[LDA] rhombohedral intermetallic CoNi2CuAl4 in #166: density of states within about 0.4 eV of the Fermi level = 0.380 states/eV per atom
[PBEsol+DMFT] monoclinic iron nickel selenide (FeNiSe4) in #14, (001) surface, 11.5 Å film: largest lasting moment of a d shell in the paramagnet = 0.671 μB, largest instantaneous moment of a d shell = 1.811 μB, mass enhancement of the quasiparticles = 1.556